{"formula": "Sc3Mo2Pb2B8", "sg": "#187", "xc": "DFT (r2SCAN)", "net magnetic moment [μB/atom]": 0.00}
{"formula": "Ba2LaAg5Se6", "sg": "#12", "xc": "r2SCAN+rVV10", "net magnetic moment [μB/atom]": 0.00}
{"formula": "HgCo3Si4O11Cl2", "sg": "#8", "xc": "r2SCAN+U+rVV10", "remark": "the magnetic order is undecided", "net magnetic moment [μB/atom]": 0.43}
{"formula": "RbCa5Nb6O19", "sg": "Pmc21", "xc": "DFT (r2SCAN)", "net magnetic moment [μB/atom]": 0.00}
{"formula": "Ba25SnF54", "sg": "#1", "xc": "DFT (r2SCAN)", "net magnetic moment [μB/atom]": 0.00}
{"formula": "La2Zn2SbAsO2", "sg": "#51", "xc": "hybrid DFT (HSE06)", "net magnetic moment [μB/atom]": 0.00}
{"formula": "Ti3ReNiCu3", "sg": "#99", "xc": "DFT (r2SCAN)", "net magnetic moment [μB/atom]": 0.00}
{"formula": "NaTa4Ni20Cu4Te4", "sg": "#123", "xc": "DFT (r2SCAN)", "net magnetic moment [μB/atom]": 0.00}
{"formula": "CrTi2N3", "sg": "#71", "xc": "DFT (r2SCAN)", "remark": "the magnetic order is undecided", "net magnetic moment [μB/atom]": 0.33}
{"formula": "Pb2AcBr2F5", "sg": "#194", "xc": "r2SCAN+rVV10", "net magnetic moment [μB/atom]": 0.00}
{"formula": "kesterite-type copper zinc silicon selenide", "xc": "DFT (PBEsol)", "net magnetic moment [μB/atom]": 0.00}
{"formula": "Cu2PtRe3N6", "sg": "#189", "xc": "DFT (r2SCAN)", "net magnetic moment [μB/atom]": 0.00}